orthorhombic TiWAl₄ in F222; PBE; volume per atom: 16.0 A^3/atom